Simulation summary

InGaZnO4 in No. 10, Ga vacancy defect, Ga and Zn ordered in rows, charge -2, spin 1/2, about Cs symmetry, nucleus: In with 6 O at 2.09 to 2.25 Å, 4.81 Å from the atom with the most spin, mean of 2 alike; r²SCAN on HSE06 geometries (remark: this charge is never the stable one; a lower, rearranged state exists; the state is in doubt; the isotropic part lacks core polarization); Fermi contact hyperfine parameter a of ¹¹⁵In: -22.5 MHz; ¹¹⁵In dipolar hyperfine coupling T (A∥ = A_iso + 2T): 0.59 MHz
bixbyite In2O3 in No. 206, Mg–vacancy defect pair (Mg_In–v_In), charge -1, spin 1/2, on the In site with 6 O at a mean 2.18 Å and the In site with 6 O at a mean 2.19 Å, about C1 symmetry, nucleus: In with 6 O at 2.09 to 2.49 Å, 3.33 Å from the atom with the most spin; r²SCAN on HSE06 geometries (remark: the isotropic part lacks core polarization); Fermi contact hyperfine parameter a of ¹¹⁵In: -36.5 MHz; ¹¹⁵In dipolar hyperfine coupling T (A∥ = A_iso + 2T): 0.81 MHz